We ran HSE06 on the (100) surface of NbNiSi (P4/nmm) (5.3 Å thick) and found that its vacuum work function is 4.3 eV.
When Ge-site Se (Se_Ge) (site 2 of 2) in Ag4CdGe2S7 (Cc) (1 out of 4) is calculated with r2SCAN, the energy of substitution is 2.7 eV.
When the (11-20) surface of Ba3Ca (P-6m2) (6.3 Å thick) is calculated with r2SCAN, the average nearest-neighbour interatomic distance is 4.157 Å, the vertical distance between the film's topmost and bottommost nuclei is 4.854 Å and the minimum atomic pair distance r_min is 3.881 Å.
We ran r2SCAN on the (010) surface of Pb2Cd2SnSe5 (R-3m) (8.4 Å film) and found that its surface energy σ is 0.3 J/m2.
When the (110) surface of MgScAu2 (Fm-3m) (11.7 Å thick) is calculated with r²SCAN+SOC (remark: doubtful), the DOS within ~0.2 eV of EF is 0.525 states/eV per atom.
When Te-site S (S_Te) in indium monotelluride-II (1 out of 16) is calculated with SOGGA, the DOS within ~0.4 eV of EF is 0.417 states/eV per atom.
We ran MS0 on the (110) surface of RuSn4 (Ccce) (11.0 Å thick) and found that its DOS within ~0.2 eV of EF is 0.504 states/eV per atom.
When a neutral vacant S site (Va_S) in CsFeS2O8 (P-3) (pure-element reservoirs, 36-atom supercell) is calculated with r²SCAN+rVV10 (remark: not the ground state), the formation enthalpy is 9.2 eV.
When BaMgCu2 (R-3m) is calculated with HSEsol, the DOS within ~0.4 eV of EF is 0.453 states/eV per atom.
We ran PBEsol on RuCu4Ni4 (I4/mmm) and found that its bulk modulus is 207 GPa.
We ran PBEsol+U on γ-nickel orthosilicate and found that its net spin moment is 0.6 μB/atom.
We ran r²SCAN+rVV10 on Mo4S3Te5 (Cm) and found that its formation enthalpy is -0.5 eV per atom.
When the (010) surface of Cd3S2Se (Fdd2) (18.8 Å thick) is calculated with HSE12, the theoretical VBM–CBM gap is 2.5 eV.
When Zr-site In (In_Zr) in WC-type zirconium monotelluride (1 out of 18) is calculated with r2SCAN, the unit-cell parameter a is 3.815 Å, the cell parameter along the c axis is 3.903 Å, the average distance from the dopant site to its 6 nearest neighbors is 3.035 Å and the relative change in volume per atom is 1.386 %.
When C-site Si (Si_C) (next to 6 Cr) in TaCrGaC (P-3m1) (1 out of 8) is calculated with HSE06 (remark: doubtful: the cell isn't fully relaxed), the energy of substitution is -4.5 eV.
When the (001) surface of Ir2Rh (I41/amd) (11.4 Å thick) is calculated with TASK, the vacuum work function is 5.0 eV.